Calculated properties

At the BEEF-vdW on rev-vdW-DF2 geometries level, an ordered monolayer of the carboxylic acid C5H10O2 (R-COOH → RCOO* + ½ H2, R = butyl) on bare (0001)-oriented ruthenium surface (5.29 molecules per nm², 1 per cell) (remark: this kind of calculation missed its lab check; such changes were mostly too negative) shows a Φ_coated − Φ_uncoated of -1.65 eV. At the r2SCAN+rVV10 on rev-vdW-DF2 geometries level, an ordered monolayer of the carboxylic acid C9H18O2 (R-COOH → RCOO* + H*, R = octyl, H* on a surface anion) on TiO2 (anatase, (101) surface, no adsorbates) (5.17 molecules per nm², 2 per cell) (remark: this kind of calculation missed its lab check; such changes were mostly too negative) shows a work function shift ΔΦ on coating (vacuum-level step, excluding band bending) of -1.06 eV. At the rev-vdW-DF2 level, an ordered monolayer of the amine C18H39N (R-NH2 → RNH2*, R = octadecyl) on bare (111)-oriented copper surface (4.55 molecules per nm², 1 per cell) (remark: this kind of calculation missed its lab check; such changes were mostly too negative) shows a Φ_coated − Φ_uncoated of -2.80 eV. According to optB88-vdW on rev-vdW-DF2 geometries, an ordered monolayer of the phosphonic acid C6H2F5O3P (R-PO(OH)2 → RPO3H* + H*, R = pentafluorophenyl, H* on a surface anion) on pristine Cu2O(111) (2.15 molecules per nm², 2 per cell) (remark: this kind of calculation missed its lab check; such changes were mostly too negative; a non-stoichiometric surface may be more stable; a proton has passed between the heads, so the equation gives their average form; includes a rearrangement of the surface) has a work function shift ΔΦ on coating (vacuum-level step, excluding band bending) of 0.50 eV.